First-principles data

According to harmonic transition-state theory on optB88-vdW//rev-vdW-DF2, the elementary step MoI4* + SiI3* → MoI3* + SiI4* on Si-terminated tetragonal MoSi2(112) (remark: the same calculation in rev-vdW-DF2 missed its lab check on barriers; close to its periodic image, so may depend on the cell's size; only an estimate, as no saddle converged) has a log10 of the forward rate constant in site⁻¹ s⁻¹ at 200 °C and unit coverages of 7.5, a log10 of the forward rate constant in site⁻¹ s⁻¹ at 300 °C and unit coverages of 8.5 and a log10 of the forward rate constant in site⁻¹ s⁻¹ at 400 °C and unit coverages of 9.1.

According to harmonic transition-state theory on rev-vdW-DF2, CH2C* dissociation to CH2* + C* on C49-TiSi2(021) (Si termination, a < c < b setting) (remark: this method missed its lab check on barriers) has a log10 of the forward rate constant in s⁻¹ at 200 °C of 2.6, a log10 of the forward rate constant in s⁻¹ at 300 °C of 4.4, a log10 of the forward rate constant in s⁻¹ at 400 °C of 5.7 and a log10 of the reverse rate coefficient in s⁻¹ per surface site at 300 °C, for unit coverages of the reacting species of 1.0.

According to harmonic transition-state theory on RPBE//rev-vdW-DF2, the reaction WOF* → WO* + F* on Si-terminated tetragonal WSi2(112) has a log10 of the forward rate constant in s⁻¹ at 200 °C of 2.7, a log10 of the forward rate constant in s⁻¹ at 300 °C of 4.4, a log10 of the forward rate constant in s⁻¹ at 400 °C of 5.7 and a log10 of the reverse rate coefficient in s⁻¹ per surface site at 300 °C, for unit coverages of the reacting species of -0.8.

According to harmonic transition-state theory on optB88-vdW//rev-vdW-DF2, the surface reaction SiC(a) → C(a) + Si(a) on the Rh(211) facet (remark: the same calculation in rev-vdW-DF2 missed its lab check on barriers) has a log10 of the forward rate constant in s⁻¹ at 200 °C of 8.7, a log10 of the forward rate constant in s⁻¹ at 300 °C of 9.5, a log10 of the forward rate constant in s⁻¹ at 400 °C of 10.1 and a log10 of the reverse rate coefficient in s⁻¹ per surface site at 300 °C, for unit coverages of the reacting species of 1.2.

According to harmonic transition-state theory on rev-vdW-DF2, *MoO(OH)I2 → *MoO2I2 + *H over Mo(321) (remark: this method missed its lab check on barriers; a bond is so stretched that an adsorbate may be little more than its pieces; the barrier may be far too high, as the path may not begin at the reactant's lowest pose) has a log10 of the forward rate constant in s⁻¹ at 200 °C of 6.3, a log10 of the forward rate constant in s⁻¹ at 300 °C of 7.5 and a log10 of the forward rate constant in s⁻¹ at 400 °C of 8.3.

At the harmonic transition-state theory on r2SCAN+rVV10//rev-vdW-DF2 level, decomposition of chemisorbed OH into hydrogen and oxygen adatoms on Ir(111) pre-covered with 5.8 oxygen atoms per nm² (slab cell with a surface area of 1.03 nm²) (remark: the same calculation in rev-vdW-DF2 missed its lab check on clean surfaces' barriers; the barrier may be too high, as the path starts above the reactants' lowest state) shows a log10 of the forward rate constant in s⁻¹ at 200 °C of -1.8, a log10 of the forward rate constant in s⁻¹ at 300 °C of 0.7, a log10 of the forward rate constant in s⁻¹ at 400 °C of 2.4 and a log10 of the reverse rate coefficient in s⁻¹ per surface site at 300 °C, for unit coverages of the reacting species of 1.4.

According to harmonic transition-state theory on optB88-vdW//rev-vdW-DF2, the reaction iPr-amd* + O* → CH3CH(CH3)NC(CH3)NC(CH3)CH3* + OH* on Cu(111) (iPr-amd: N,N'-diisopropylacetamidinate) (remark: the same calculation in rev-vdW-DF2 missed its lab check on barriers) has a log10 of the forward rate constant in site⁻¹ s⁻¹ at 200 °C and unit coverages of 4.5, a log10 of the forward rate constant in site⁻¹ s⁻¹ at 300 °C and unit coverages of 6.0, a log10 of the forward rate constant in site⁻¹ s⁻¹ at 400 °C and unit coverages of 7.0 and a log10 of the reverse rate coefficient in s⁻¹ per surface site at 300 °C, for unit coverages of the reacting species of 6.8.

At the harmonic transition-state theory on optB88-vdW//rev-vdW-DF2 level, loss of one H atom from adsorbed SiH3Cl to the surface, forming SiH2Cl* and H*, on Si-terminated TaSi2(10-12) (remark: the same calculation in rev-vdW-DF2 missed its lab check on barriers; it probably has a faster way to split) shows a log10 of the forward rate constant in s⁻¹ at 200 °C of 13.0, a log10 of the forward rate constant in s⁻¹ at 300 °C of 13.0, a log10 of the forward rate constant in s⁻¹ at 400 °C of 13.1, a log10 of the reverse rate coefficient in s⁻¹ per surface site at 300 °C, for unit coverages of the reacting species of 10.2 and a log10 of the reaction probability per gas-surface collision at 300 °C of 0.0.

At the harmonic transition-state theory on rev-vdW-DF2 level, CHCHCHCO* + O* → CCHCHCO* + OH* on Ru(0001) (remark: this method missed its lab check on barriers) shows a log10 of the forward rate constant in site⁻¹ s⁻¹ at 200 °C and unit coverages of -1.4, a log10 of the forward rate constant in site⁻¹ s⁻¹ at 300 °C and unit coverages of 1.2, a log10 of the forward rate constant in site⁻¹ s⁻¹ at 400 °C and unit coverages of 3.1 and a log10 of the reverse rate coefficient in s⁻¹ per surface site at 300 °C, for unit coverages of the reacting species of 4.0.

At the harmonic transition-state theory on r2SCAN+rVV10//rev-vdW-DF2 level, the reaction Al(CH3CH(CH2)CH3)3* + TiI4* → Al(CH3CH(CH2)CH3)3I* + TiI3* on Al-terminated Al3Ti(110) (remark: the same calculation in rev-vdW-DF2 missed its lab check on barriers; may include the slab's own magnetism) shows a log10 of the forward rate constant in site⁻¹ s⁻¹ at 200 °C and unit coverages of 9.9, a log10 of the forward rate constant in site⁻¹ s⁻¹ at 300 °C and unit coverages of 10.4, a log10 of the forward rate constant in site⁻¹ s⁻¹ at 400 °C and unit coverages of 10.8 and a log10 of the reverse rate coefficient in s⁻¹ per surface site at 300 °C, for unit coverages of the reacting species of 10.2.

According to harmonic transition-state theory on r2SCAN+rVV10//rev-vdW-DF2, the reaction cyclo[CH(SiH2)CHCHCHCH]* → (Cp)* + SiH2* on Si-terminated NiSi2(111) (remark: the same calculation in rev-vdW-DF2 missed its lab check on barriers) has a log10 of the forward rate constant in s⁻¹ at 200 °C of 0.3, a log10 of the forward rate constant in s⁻¹ at 300 °C of 2.9, a log10 of the forward rate constant in s⁻¹ at 400 °C of 4.6 and a log10 of the reverse rate coefficient in s⁻¹ per surface site at 300 °C, for unit coverages of the reacting species of 4.9.

According to harmonic transition-state theory on r2SCAN+rVV10//rev-vdW-DF2, the reaction Co(Me-amd)2* + H* → Co(Me-amd)* + HMe-amd* on Al/Co-terminated CoAl(110) (HMe-amd: N,N'-dimethylacetamidine, Me-amd: N,N'-dimethylacetamidinate) (remark: the same calculation in rev-vdW-DF2 missed its lab check on barriers; the saddle has no imaginary mode on a rigid slab; the energy of spin polarization is rev-vdW-DF2's; the program warned about an electronic state; may be too high, as its change with spin is borrowed; the saddle is only one stage's, and another may be higher; DFT didn't follow the whole path; the slab's lower magnetic state isn't used) has a log10 of the forward rate constant in site⁻¹ s⁻¹ at 200 °C and unit coverages of -13.1, a log10 of the forward rate constant in site⁻¹ s⁻¹ at 300 °C and unit coverages of -8.6 and a log10 of the forward rate constant in site⁻¹ s⁻¹ at 400 °C and unit coverages of -5.5.